DFT results

Within HSE06, Li₂CsCl₃ in Immm, #71 is found to have a calculated density of 2.838 g/cm^3, an average nearest-neighbour interatomic distance of 2.592 Å, an a-axis lattice constant of 4.519 Å, a cell length b of 5.264 Å, a c of 12.45 Å and a mean Cs-site bond distance (CN = 8) of 3.557 Å.
Within HSE06, CsPN₂ in Fd3̄m, #227 is found to have a calculated density of 5.851 g/cm^3, an average nearest-neighbour interatomic distance of 2.017 Å, an a-axis lattice constant of 7.581 Å and a mean Cs-site bond distance (CN = 20) of 3.199 Å.
Within r2SCAN, YSc2Rh3Ni3In3 in Imm2 is found to have a calculated density of 8.492 g/cm^3, an average nearest-neighbour interatomic distance of 2.722 Å, an a-axis lattice constant of 4.566 Å, a cell length b of 13.70 Å, a c of 6.303 Å and a mean nearest-neighbour (NN) distance of scandium for a coordination number of 8 of 2.739 Å.
Pb₃C₂Ge in Imm2, #44 was studied in r2SCAN, where its calculated density equals 8.790 g/cm^3, its average nearest-neighbour interatomic distance equals 2.384 Å, its a-axis lattice constant equals 3.917 Å, its cell length b equals 12.03 Å, its c equals 5.758 Å and its mean radius of the first coordination shell around the lead site equals 2.343 Å.
CaHSCl in P6₃mc, #186 was studied in r2SCAN, where its calculated density equals 1.884 g/cm^3, its average nearest-neighbour interatomic distance equals 2.072 Å, its a-axis lattice constant equals 4.240 Å, its c equals 12.29 Å and its mean Ca-site bond distance (CN = 6) equals 2.807 Å.
Ir₂AsPO₈ in Imm2, #44 was studied in r2SCAN, where its calculated density equals 8.714 g/cm^3, its average nearest-neighbour interatomic distance equals 1.783 Å, its a-axis lattice constant equals 6.297 Å, its cell length b equals 6.357 Å, its c equals 5.887 Å and its mean nearest-neighbour (NN) distance of arsenic for a coordination number of 6 equals 1.894 Å.
Within r2SCAN, CsRb₂AgF₄ in Imm2, #44 is found to have a calculated density of 4.630 g/cm^3, an average nearest-neighbour interatomic distance of 2.524 Å, an a-axis lattice constant of 3.812 Å, a cell length b of 6.752 Å, a c of 13.60 Å and a mean nearest-neighbour (NN) distance of cesium for a coordination number of 6 of 2.903 Å.
Within PBEsol, Sr₂Au₂CoO₂S₂ in I4/mmm, #139 is found to have a calculated density of 8.289 g/cm^3, an average nearest-neighbour interatomic distance of 2.454 Å, an a-axis lattice constant of 3.925 Å, a c of 18.83 Å and a mean Au-site bond distance (CN = 4) of 2.776 Å.
LiMgSb in P6₃mc, #186 was studied in r2SCAN, where its calculated density equals 3.480 g/cm^3, its average nearest-neighbour interatomic distance equals 2.835 Å, its a-axis lattice constant equals 4.658 Å, its c equals 7.771 Å and its mean Mg-site bond distance (CN = 7) equals 3.039 Å.
Ta₅Re in P4/mmm, #123 was studied in r2SCAN, where its calculated density equals 17.38 g/cm^3, its average nearest-neighbour interatomic distance equals 2.802 Å, its a-axis lattice constant equals 3.235 Å, its c equals 9.961 Å and its mean Re-site bond distance (CN = 8) equals 2.770 Å.
Within r2SCAN, BeZnTe2 in Cm is found to have a calculated density of 5.371 g/cm^3, an average nearest-neighbour interatomic distance of 2.500 Å, an a-axis lattice constant of 13.77 Å, a cell length b of 4.154 Å, a c of 7.230 Å and a lattice parameter β (conventional cell) of 99.75 °.
LaEr₂Ga in P4/mmm, #123 was studied in PBEsol, where its calculated density equals 8.191 g/cm^3, its average nearest-neighbour interatomic distance equals 3.157 Å, its a-axis lattice constant equals 3.517 Å, its c equals 8.900 Å and its mean Ga-site bond distance (CN = 12) equals 3.197 Å.
NiPd₃Ag in C2/c, #15 was studied in r2SCAN, where its calculated density equals 10.97 g/cm^3, its average nearest-neighbour interatomic distance equals 2.671 Å, its a-axis lattice constant equals 4.786 Å, its cell length b equals 13.68 Å, its c equals 4.787 Å and its lattice parameter β (conventional cell) equals 110.2 °.
Within r2SCAN, TaAu in P4/mmm, #123 ((3,3) superlattice) is found to have a calculated density of 17.84 g/cm^3, an average nearest-neighbour interatomic distance of 2.840 Å, an a-axis lattice constant of 3.389 Å, a c of 9.190 Å, a mean nearest-neighbour (NN) distance of tantalum for a coordination number of 8 of 2.838 Å and a mean nearest-neighbour (NN) distance of gold for a coordination number of 8 of 2.850 Å.
ordered LuAl₀.₅Ga₀.₅N₂ in C2/m, #12 was studied in r2SCAN, where its calculated density equals 9.413 g/cm^3, its average nearest-neighbour interatomic distance equals 2.181 Å, its a-axis lattice constant equals 10.30 Å, its cell length b equals 3.179 Å, its c equals 5.507 Å and its lattice parameter β (conventional cell) equals 100.4 °.
Within r2SCAN, NaScTe2 in R-3m is found to have a calculated density of 4.631 g/cm^3, an average nearest-neighbour interatomic distance of 3.016 Å, an a-axis lattice constant of 4.236 Å, a c of 22.37 Å and a mean Sc-site bond distance (CN = 6) of 2.952 Å.
Ag₂CdHfSe₂Te₂ in Fmm2, #42 was studied in r2SCAN, where its calculated density equals 6.226 g/cm^3, its average nearest-neighbour interatomic distance equals 2.636 Å, its a-axis lattice constant equals 8.769 Å, its cell length b equals 8.966 Å, its c equals 12.48 Å and its mean Hf-site bond distance (CN = 4) equals 2.633 Å.
VNi2Si2 in P4/mbm was studied in r2SCAN, where its calculated density equals 6.489 g/cm^3, its average nearest-neighbour interatomic distance equals 2.364 Å, its a-axis lattice constant equals 6.686 Å, its c equals 2.570 Å and its mean V-site bond distance (CN = 14) equals 2.735 Å.
Sr₂PdO₄ in Cmmm, #65 was studied in r2SCAN, where its calculated density equals 4.910 g/cm^3, its average nearest-neighbour interatomic distance equals 2.184 Å, its a-axis lattice constant equals 7.357 Å, its cell length b equals 9.619 Å, its c equals 3.304 Å and its mean Sr-site bond distance (CN = 6) equals 2.488 Å.
Ag₂Si in R3̄m, #166 was studied in r2SCAN, where its calculated density equals 7.774 g/cm^3, its average nearest-neighbour interatomic distance equals 2.544 Å, its a-axis lattice constant equals 4.466 Å, its c equals 18.09 Å and its mean radius of the first coordination shell around the silver site equals 2.939 Å.
RbNaLi2Te2 in P4mm was studied in PBEsol, where its calculated density equals 3.551 g/cm^3, its average nearest-neighbour interatomic distance equals 2.990 Å, its a-axis lattice constant equals 4.641 Å, its c equals 8.195 Å and its mean Te-site bond distance (CN = 4) equals 2.817 Å.
Within r2SCAN, rock-salt InSe in Fm3̄m, #225 (biaxially strained by +2.25% in the (001) plane) is found to have a calculated density of 6.268 g/cm^3 and a longest Se–neighbour distance in the first coordination sphere of 2.997 Å. Measurements on unstrained InSe (phase not stated) find a density of 5.55 g/cm³.
HfRhCuSn in F4̄3m, #216 was studied in PBEsol, where its calculated density equals 11.86 g/cm^3, its average nearest-neighbour interatomic distance equals 2.763 Å, its a-axis lattice constant equals 6.380 Å and its mean Cu-site bond distance (CN = 8) equals 2.763 Å.
ordered HgSe₀.₂Te₀.₈ in I4̄m2, #119 was studied in r2SCAN, where its calculated density equals 7.716 g/cm^3, its average nearest-neighbour interatomic distance equals 2.802 Å, its a-axis lattice constant equals 4.607 Å, its c equals 32.28 Å and its mean Hg-site bond distance (CN = 4) equals 2.814 Å.